Calculated properties

Q: What does r2SCAN+U, with Eu²⁺ and U = 5 eV give for trigonal Eu2MgCl6 in No. 147?
A: The energy position of the first unoccupied 4f state from r²SCAN+U is 11.9 eV and the energy position of the topmost occupied 4f state from r²SCAN+U is 1.5 eV.

Task: estimate the r2SCAN+U, with Eu²⁺ and U = 5 eV result for monoclinic europium orthosilicate (Eu2SiO4) in No. 11.
Answer: energy position of the first unoccupied 4f state from r²SCAN+U 12.9 eV and energy position of the topmost occupied 4f state from r²SCAN+U 2.4 eV

Q: What does r2SCAN+U, with Eu²⁺ and U = 5 eV give for rhombohedral CaEu(CO3)2 in No. 148?
A: The energy position of the first unoccupied 4f state from r²SCAN+U is 12.7 eV and the energy position of the topmost occupied 4f state from r²SCAN+U is 2.0 eV.

Task: estimate the r2SCAN+U, with Eu²⁺ and U = 5 eV result for tetragonal Eu2CuAl4Ge2 in No. 139.
Answer: energy position of the first unoccupied 4f state from r²SCAN+U 8.5 eV and energy position of the topmost occupied 4f state from r²SCAN+U -1.8 eV